First-principles data

When Ge1 In1 Te1 (No. 12) is calculated with rVV10, the volume is 32.8 Å³/atom. We ran HSE06 on LaCuZnGe2 (I-4m2) (remark: doubtful: it includes the strain energy of another functional's geometry) and found that its formation energy is -0.58 eV/atom. We ran PET-OMat-S (machine-learned potential) on Ru2PtAl3 (P4/mmm) and found that its shear modulus (Hill average) is 93.04 GPa, its Young's modulus (Hill average) is 240.2 GPa, its elastic constant C11 is 285.7 GPa, its elastic constant C12 is 161.5 GPa, its elastic constant C13 is 124.7 GPa and its elastic constant C33 is 332.2 GPa. When BaSr2CaTe4 (Cmmm) is calculated with BLYP, the volume is 40.2 Å³/atom.